First-principles data

formula; system; theory; remark; result
hydroxylated α-Al2O3(0001) with 15.3 bridging OH/nm²; "reaction O-H* + O-Hf(NEtMe)3* → (O)2Hf(NEtMe)2* + HNEtMe (later ligand exchange; following O-H* + Hf(NEtMe)4 → O-Hf(NEtMe)3* + HNEtMe; the grafted Hf is bonded to one O and two OH of the surface), cell cross-section 1.37 nm² parallel to the surface"; RPBE//r²SCAN+rVV10; r2SCAN+rVV10 missed its lab check on barriers; "activation energy 0.12 eV; reverse activation barrier measured from the adsorbed final state 0.34 eV; overall barrier height, largest energy difference between any state and a later, higher one, counting desorption 0.12 eV"
Si0.5Ge0.5(100)-(2×1), with one H on each dimer atom; etch step (*Si)2(*SiH)GeH + Cl2(g) → (*Si)2GeHCl + *SiHCl (Cl2 breaking the Ge-Si dimer bond), at a site where one Ge atom starts bonded to H at 1.54, Si at 2.40, Si at 2.41, Si at 2.44 Å, 1.22 nm² cell; HSE06-D3(BJ)//r²SCAN+rVV10; "r2SCAN+rVV10 missed its lab check on barriers; a lower path may exist; one random arrangement of the alloy"; "intrinsic activation energy (relative to the adsorbed reactant) 0.49 eV; E_TS relative to the separated reactants 0.24 eV; activation barrier in the reverse direction 3.44 eV; E_a,overall (largest rise from any state to a later one) 0.49 eV"
hydrogen-terminated Si(001)-2×1 surface with SB steps in the non-rebonded configuration; "reaction BCl3(g) + H* → BCl2* + HCl(g) (exchange with a surface group; the two bonds swap partners) at a surface Si atom at a step's edge, cell cross-section 4.73 nm² parallel to the surface"; HSE06-D3(BJ)//r²SCAN+rVV10; not checked against measurements; "activation barrier from the adsorbed state 1.95 eV; TS energy vs. separated reactants 1.56 eV; reverse activation barrier measured from the adsorbed final state 1.32 eV; overall barrier height, largest energy difference between any state and a later, higher one, counting desorption 1.95 eV"
clean Ge(001)-(2×1); reaction SiHCl3(g) → SiCl3* + H* (dissociative adsorption) at the two atoms of one dimer (bare Ge and bare Ge), cell cross-section 2.56 nm² parallel to the surface; r²SCAN+rVV10; this method missed its lab check on barriers; "activation barrier from the adsorbed state 0.58 eV; TS energy vs. separated reactants 0.10 eV; ΔE‡_rev 1.87 eV; E_a,overall (largest energy increase from any state to a later one) 0.58 eV"
hydroxylated (101) face of α-cristobalite (SiO2) bearing 4.9 Q³ silanols per nm²; etch step (*O)3SiBr + HF(g) + H2O(g) → (*O)2SiBrF + *OH + H2O(g) (HF breaking the Si-O back bond, with H2O as the proton's relay), computational cell spanning 1.63 nm² in the surface plane; HSE06-D3(BJ)//r²SCAN+rVV10 with a CCSD(T) cluster correction; r2SCAN+rVV10 missed its lab check on barriers; "energy barrier from the adsorbed reactants to the transition state 1.61 eV; E_TS (relative to separated reactants) 0.42 eV; backward barrier from a reaction intermediate 0.46 eV"
a-Si3N4 surface bearing 4.3 NH2 groups and 4.3 NH groups per nm²; "reaction NMe3 → C3H9N* (in which the surface's N-Si bond parts; NMe3 = trimethylamine), cell footprint 1.16 nm²"; rev-vdW-DF2//r²SCAN+rVV10; "r2SCAN+rVV10 missed its lab check on barriers; its edge-sharing tetrahedra may be unusually reactive; one patch of a glass that a learned potential made; the slab has a lower form"; "E_a from the adsorbed state 1.25 eV; apparent activation energy relative to the separated reactants 0.73 eV"
otherwise H-covered 4H-SiC(0001); "reaction NH2* → NH* + H* (decomposition of an adsorbed fragment; the group's H moves to a surface Si atom that is two bonds from its site) at two neighbouring top atoms (Si-NH2 and bare Si), 0.98 nm² cell"; rev-vdW-DF2//r²SCAN+rVV10; r2SCAN+rVV10 missed its lab check on barriers; "activation energy 1.64 eV; ΔE‡_rev 0.54 eV"
amorphous Al2SiO5; reaction Al-O + HF → Al-F + H-O of one molecule with one Al-O bond, at one 1.72 Å bond picked for a low transition state, with the attacked Al bonded to 4 O, and the leaving O to 1 Si and 1 Al at an angle of 121° to the bond; PBE0-D3(BJ) on r²SCAN+rVV10 geometries; "barely checked against measurements; a learned potential made the glass; probably about 0.2 eV too low, to judge by coupled cluster on molecules; the search is unsure in glasses with a metal; next to no barrier is left with zero-point energy; the attacked bond doesn't fully break"; barrier height from the molecule's lowest-energy configuration adjacent to the bond 0.03 eV
Cu2O(100) with 5.6 bridging OH per nm² (a model of copper's native oxide), carrying the product of RuCp2 → C10H9Ru* + H* (by C-H scission, and then H2O leaves to the gas, taking the surface's OH with it); reaction Ru(C5H5)(C5H4)* + H2 → RuH(C5H4)* + CpH, cell footprint 1.43 nm²; r²SCAN+rVV10; "not checked against measurements; the precursor's own reaction is doubtful"; "E_a from the adsorbed state 1.62 eV; apparent activation energy relative to the separated reactants 1.55 eV; reaction energy before product desorption, relative to the separated reactants 1.28 eV; reaction energy to the fully separated products, referenced to the separated reactants 2.44 eV; byproduct desorption energy, E_des 1.16 eV"
amorphous InGaZnO4 with 6.9 OH/nm²; "reaction O-AlMe(OiPr)* + H2O → O-Al(OH)(OiPr)* + CH4 (co-reactant's ligand exchange; following O-H* + AlMe2(OiPr) → O-AlMe(OiPr)* + CH4; the grafted Al is bonded to two O of the surface), cell cross-section 1.16 nm² parallel to the surface"; HSE06-D3(BJ)//r²SCAN+rVV10; "r2SCAN+rVV10 missed its lab check on barriers; one patch of a glass that a learned potential made"; "activation barrier from the adsorbed state 1.35 eV; TS energy vs. separated reactants 0.50 eV; reverse activation barrier measured from the adsorbed final state 2.00 eV"
otherwise uncovered (10-10) GaN at a lateral lattice strain of +3.0%; "reaction NH3(g) + CH3* → NH2* + CH4(g) (exchange with a surface group; the molecule's H atom bonds to the surface group's C atom, and the rest of the molecule stays on the surface) at a surface Ga atom, neighbouring N atom carrying H, lateral cell area 1.40 nm²"; rev-vdW-DF2//r²SCAN+rVV10; not checked against measurements; "activation barrier from the adsorbed state 1.55 eV; TS energy vs. separated reactants 0.12 eV; reverse activation barrier measured from the adsorbed final state 0.27 eV; overall barrier height, largest energy difference between any state and a later, higher one, counting desorption 1.55 eV"
hydroxylated (-111) surface of monoclinic HfO2, bearing 2.3 terminal and 2.3 bridging OH groups per square nanometre; reaction O-H* + RuCp2 → O-Ru(C5H5)* + CpH (first ligand exchange), cell cross-section 1.31 nm² parallel to the surface; r²SCAN+rVV10; "this method missed its lab check on barriers; the reference surface relaxed to a lower form"; "activation barrier from the adsorbed state 1.91 eV; TS energy vs. separated reactants 1.11 eV; reverse activation barrier measured from the adsorbed final state 0.56 eV; overall barrier height, largest energy difference between any state and a later, higher one, counting desorption 2.96 eV"
phosphosilicate glass with one P to eight Si (modelled as Si32P4O74); reaction P=O + NH3 → P(NH2)-OH of one molecule with one P=O bond, at one 1.45 Å bond picked for a low transition state, with the attacked P bonded to 4 O, and the double bond's O to 1 P; PBE0-D3(BJ) on r²SCAN+rVV10 geometries; "barely checked against measurements; the glass is a bond-switching model; other bonds change too; probably about 0.2 eV too low, to judge by coupled cluster on molecules; includes the molecule's move from another atom, where it may react more easily"; barrier height from the molecule's lowest-energy configuration adjacent to the bond 1.65 eV
m-ZrO2(-111), clean surface; etch step CF4(g) → CF3 (on 1 O) + F (on 1 Zr) (CF4 breaking its C-F bond), simulation cell with a 1.33 nm² cross-section parallel to the surface; r²SCAN+rVV10; not checked against measurements; "intrinsic activation energy (relative to the adsorbed reactant) 2.06 eV; E_TS relative to the separated reactants 1.68 eV; activation barrier in the reverse direction 3.84 eV; E_a,overall (largest rise from any state to a later one) 2.06 eV"
hydroxylated (0001) surface of hexagonal La2O3 with 10.0 OH groups per nm²; reaction HfCl4 → HfCl3* + Cl*, cell footprint 1.20 nm²; rev-vdW-DF2//r²SCAN+rVV10; "r2SCAN+rVV10 missed its lab check on barriers; includes a rearrangement of the surface; other bonds change too; the slab has a lower form; the surface has many forms, and lower ones may exist"; E_a from the adsorbed state 0.71 eV
bare Ru(0001) surface; "reaction SiMe3(NEt2) → C7H18NSi* + H* (by C-H scission; SiMe3(NEt2) = (diethylamino)trimethylsilane), cell footprint 1.01 nm²"; RPBE//r²SCAN+rVV10; r2SCAN+rVV10 missed its lab check on barriers; "E_a from the adsorbed state 0.75 eV; apparent activation energy relative to the separated reactants 1.91 eV"